Computed values

| Crystal | Symmetry | System | Method | Remark | Change in the relaxed work of separation per Sb atom (its segregation energy from the crystal to the new surface, negative if it embrittles) [eV] | Relative change in the relaxed work of separation (from the pure crystal's) [%] | Relaxed work of separation (both faces together) [J/m²] |
|---|---|---|---|---|---|---|---|
| CoSi₂ | No. 225 | cleavage along a (111) plane doped with Sb at Si sites, fluorite-type structure, 2.05 Sb per nm² or 1 per 4 primitive cells of the plane, neutral cell, cut between atomic planes 1.53 Å apart, with Si outermost on both sides | PBEsol on rescaled r²SCAN geometries | not checked against measurements | -2.16 | -20.7 | 2.71 |